Simulation summary

Crystal & Space group & System & Method & Remark & Result \\
\hline
monoclinic La$_2$PtGa & P2$_1$/m & - & r2SCAN+D3(BJ) & - & electronic DOS in a window of about ±0.4 eV centered on the Fermi energy 0.849 states/eV per atom \\
rhombohedral GaAl$_4$N$_2$As$_3$(11-20) slab & R3m & 3.7 Å thick film & HISS & doubtful: it includes the strain energy of another functional's geometry & surface energy 0.13 J/m² \\
tetragonal Ti$_2$Pd$_2$In(100) slab & P4/mbm & 7.4 Å thick film & HISS & - & work function φ 3.78 eV \\
tetragonal GdZnAsO(100) slab & P4/nmm & 5.9 Å thick film & HSE06 hybrid DFT & - & CBM depth below vacuum 2.91 eV \\